At the r2SCAN level, an added Si atom (bonded to 4 O at 1.60 to 1.68 Å; 3.0 Å into the amorphous HfO2 from the electrode's outer plane) at Si on Hf's site (3.0 Å into the amorphous HfO2 from the electrode's outer plane) in a stack of amorphous HfO2 between TaN(001) electrodes with 4.8 more O per nm² (remark: one small model of the interface; the stack has a lower, rebuilt form; includes a wider rearrangement of the stack) shows a Bader charge of Si (ground state) of 3.31 e and a gain of electrons on the atom with a core hole (in the bands within about 1 eV of the Fermi level) of 0.03.
According to r2SCAN, an Al–Ti defect pair (Al_Si–Ti_Si) in 4H-SiC (4H, q = -1, Si site with 4 C at 1.89–1.90 Å and Si site with 4 C at 1.88–1.89 Å) has a Bader charge of Si (mean over 2 atoms 3.4 Å from the defect's centre) of 2.73 e, a Bader charge of Si (mean over 4 atoms 4.1 Å from the defect's centre) of 2.73 e and a Bader charge of Si (one atom 4.6 Å from the defect's centre) of 2.73 e.
According to r2SCAN on r2SCAN+rVV10 geometries, a Si atom (in a molecule with no bond to the surface; bonded to N and 3 C) of intact adsorbed SiMe3(NH2) on OH-terminated α-cristobalite SiO2(101) bearing 4.9 single Si–OH groups per square nanometer (surface concentration Γ = 0.61 nm⁻²) has a Bader charge of Si (ground state) of 2.85 e, a Bader charge of Si (with the core hole, counting its charge) of 2.07 e and an adsorbate's gain of Bader electrons with the core hole (which overstates the charge transfer) of 0.07.
At the r2SCAN level, an added Si atom (bonded to 3 N at 1.78 to 1.86 Å and 2 O at 1.83 to 1.86 Å; in the electrode's outer plane that the polarization points towards) at Si on Ti's site (in the electrode's outer plane that the polarization points towards) in a stack of TiN(111)/o-Hf0.5Zr0.5O2/TiN(111) heterostructure with extra O at an areal density of 5.6 nm⁻² (remark: one small model of the interface; the oxide has a head-to-head domain wall) shows a Bader charge of Si (ground state) of 3.12 e.